Calculated properties

When a thin (110)-oriented layer of Co2Pd (~7 Å thick ({100} of the parent cubic lattice)) is calculated with PBEsol, the lattice constant a is 3.682 Å, the lattice constant b is 10.53 Å, the mean distance to the nearest neighbour is 2.400 Å and the height between the outermost atoms is 5.778 Å.
When a thin (11-20)-oriented layer of HgIn (around 7 Å in thickness) is calculated with LDA, the density of states within about 0.2 eV of the Fermi level is 0.477 states/eV per atom.
We ran GW (G₀W₀@PBEsol) on GaF3 (R-3c) and found that its calculated band gap is 8.5 eV. As measured, GaF3 (R-3c) has a band gap of 9.8 eV.
We ran SCAN on AlBN2 (#156) and found that its calculated band gap is 4.8 eV.
We ran PBEsol on ThNiIn (#189) and found that its formation energy is -0.5 eV/atom.
We ran PBE+D3(BJ) on an isolated sheet of HfSTe (#156) (thickness of 2 layers) (remark: doubtful: the differences between the cells may be largely numerical noise or rounding) and found that its density of states within about 0.2 eV of the Fermi level is 0.222 states/eV per atom.
We ran LDA on the vacancy-ordered double perovskite rubidium hexabromostannate (111) surface (#225) (18.4 Å thick film) and found that its calculated smallest direct gap is 1.251 eV.
We ran r²SCAN on the (110) surface of InN (F-43m) (5.4 Å film) and found that its surface energy is 1.6 J/m2.